Computed values

DFT-HSE06 gives tetragonal CdZn19Sn20N40 (space group P-4) a computed band gap with spin-orbit coupling of 1.12 eV, a density of 6.59 g/cm³ and an energy above competing phases of 55 meV/atom.
r2SCAN+rVV10 predicts that RhAsSe (space group R3) has an energy of formation of -0.7 eV/atom.
DFT-HSE06 predicts that monoclinic La2ZnPdO6 (space group P2_1/c) has a computed band gap of 3.0 eV.
r2SCAN+rVV10 predicts that tetragonal CuAu2NbSe4 (space group P-42m) has a bulk modulus of 38 GPa.
RPBE predicts that a (0001)-oriented rhombohedral La2Ru5Ga2 surface (space group R-3m) has an adsorption energy of N by RPBE of -1.52 eV.
r2SCAN+rVV10 gives rhombohedral CaH3IO6 (space group R3) a shear modulus of 20 GPa and a Young's modulus of 53 GPa.
r2SCAN+U gives inverse spinel NiAl2O4 (space group Imma) a density of 4.43 g/cm³ and an energy above competing phases of 61 meV/atom. Experiment gives NiAl2O4 (spinel, Fd-3m) a density of 4.52 g/cm³ (X-ray density).
DFT-r2SCAN predicts that orthorhombic LiSiB (space group Pnma) has a volume of 11 Å³/atom.
r2SCAN+rVV10 gives orthorhombic Nb3Mo3TlIn2B6 (space group Immm) a density of 8.38 g/cm³, an energy above competing phases of 36 meV/atom, a cohesive energy of 6.12 eV/atom and a states at Fermi level of 0.36 per eV per atom.
DFT-PBEsol gives orthorhombic Ba4Cu5Ag (space group Amm2) a shear modulus of 14 GPa and a Young's modulus of 35 GPa.
DFT-r2SCAN predicts that orthorhombic AuGa (space group Pnma) has a bulk modulus of 101 GPa.
DD-r2SCANH with spin-orbit coupling predicts that tetragonal InB3P4 (space group I-42m) has a computed band gap of 1.2 eV.
the study of a defect in DD-RSH-CAM (with r2SCAN+rVV10's lattice and size correction) gives the H_i defect in rhombohedral Ca3Cd2O5 (space group R-3m) a formation energy of interstitial H⁺ at the valence-band top, from H2 gas, by DD-RSH-CAM of -2.34 eV.
DFT-r2SCAN gives the (0001) surface of PbSb2O6-type SrSb2O6 (space group P-31m) an ionization energy of 5.0 eV.
DD-RSH-CAM with spin-orbit coupling gives monoclinic Ca4BiI5 (space group C2/m) a computed band gap of 2.4 eV.
r2SCAN+U gives Sr2MnSbO6 (space group I4/m) a volume of 12 Å³/atom.
r2SCAN+U+rVV10 predicts that trigonal Ni4MnRe2As4TeO26 (space group P3) (remark: the magnetic order is undecided) has a net moment of 0.0 μB/atom.
learned potential, on a structure that it relaxed and DFT didn't predicts that a (11-20)-oriented trigonal Ti2TcNiCuGa surface (space group P3m1) has an adsorption energy of CO by a learned potential, on a structure that it relaxed and DFT didn't of -1.77 eV.
DFT-HSE06 predicts that La5Ga3Ti3O18 (space group C2/m) has a computed band gap of 4.9 eV.
DFT-HSE06 gives rhombohedral Ga9Sb7Se9 (space group R3) a computed least direct gap of 1.26 eV and a computed band gap with spin-orbit coupling of 1.11 eV.
G0W0@r2SCAN gives rhombohedral ScAl6BC6 (space group R-3m) a computed least direct gap by G0W0 with spin-orbit coupling of 2.61 eV and a computed excess of the least direct gap over the band gap by G0W0 with spin-orbit coupling of 1.06 eV.
DFT-HSE06 predicts that rhombohedral Ca6La14Sn7GeO42 (space group R3) has a volume of 14 Å³/atom.
r2SCAN+rVV10 predicts that the (110) surface of chalcopyrite AgGaS2 (space group I-42d) has an ionization energy of 6.3 eV.
DFT-r2SCAN gives orthorhombic NiGa (space group Cmcm) an energy of formation of -0.2 eV/atom. Experimentally, NiGa (B2, Pm-3m) has a formation enthalpy of -91 kJ/mol.